DFT results

| crystal | symmetry | system | functional | result |
|---|---|---|---|---|
| ZrSn₂Si₃O₁₂ | P1, triclinic | - | SevenNet-l3i5+D3(BJ) (machine-learned potential) | Hill-averaged shear modulus G_H 24.45 GPa; isotropic Young's modulus in the Voigt–Reuss–Hill (VRH) scheme 58.57 GPa; ν_H 0.198; polycrystalline P-wave velocity 4.137 km s⁻¹; shear sound speed (polycrystalline) 2.540 km s⁻¹; Debye temperature from elastic wave velocities 340.5 K |
| InGaAlAs3 | P3m1 | - | DFT-PBEsol | Hill-averaged shear modulus G_H 34.37 GPa; isotropic Young's modulus in the Voigt–Reuss–Hill (VRH) scheme 87.53 GPa; elastic tensor component C11 115.8 GPa; elastic tensor component C12 41.80 GPa; elastic tensor component C13 34.35 GPa; elastic tensor component C33 127.3 GPa |
| Ge₃C | P-4m2, tetragonal | - | DFT (LDA) | Hill-averaged shear modulus G_H 68.01 GPa; isotropic Young's modulus in the Voigt–Reuss–Hill (VRH) scheme 166.8 GPa; elastic tensor component C11 184.2 GPa; elastic tensor component C12 51.96 GPa; elastic tensor component C13 63.26 GPa; elastic tensor component C33 188.3 GPa |
| Ti₈Si₇Ge | Fmmm, orthorhombic | - | PET-MAD-S 1.6 (machine-learned potential) | Hill-averaged shear modulus G_H 51.16 GPa; isotropic Young's modulus in the Voigt–Reuss–Hill (VRH) scheme 135.9 GPa; ν_H 0.328; polycrystalline P-wave velocity 6.585 km s⁻¹; shear sound speed (polycrystalline) 3.332 km s⁻¹; Debye temperature from elastic wave velocities 454.1 K |
| SnGeSi4 | C222 | - | GFN1-xTB (tight binding) | Hill-averaged shear modulus G_H 35.84 GPa; isotropic Young's modulus in the Voigt–Reuss–Hill (VRH) scheme 93.31 GPa; maximum phonon frequency at Γ (simulation cell) 446.5 1/cm; relative energy E_rel (reference: Imm2 ordering) -34.00 meV atom⁻¹; ν_H 0.302; Vickers hardness predicted by an empirical model 5.412 GPa |
| Al₃Co | Pm-3m, cubic | - | EAM (force field) | Hill-averaged shear modulus G_H 45.98 GPa; isotropic Young's modulus in the Voigt–Reuss–Hill (VRH) scheme 119.8 GPa; elastic tensor component C11 145.0 GPa; elastic tensor component C12 79.48 GPa; elastic tensor component C44 57.72 GPa; ν_H 0.303 |
| Mg2CdZnO4 | Cm | - | DFT-PBEsol | Hill-averaged shear modulus G_H 78.41 GPa; isotropic Young's modulus in the Voigt–Reuss–Hill (VRH) scheme 202.0 GPa; maximum phonon frequency at Γ (simulation cell) 583.5 1/cm; relative energy E_rel (reference: P4/mmm ordering) -34.45 meV atom⁻¹ |
| Na₂YS₂F | Cmmm, orthorhombic | on the lattice of Na2YSe2F | DFT-PBEsol | Hill-averaged shear modulus G_H 21.64 GPa; isotropic Young's modulus in the Voigt–Reuss–Hill (VRH) scheme 53.91 GPa; ν_H 0.245; polycrystalline P-wave velocity 5.010 km s⁻¹; shear sound speed (polycrystalline) 2.910 km s⁻¹ |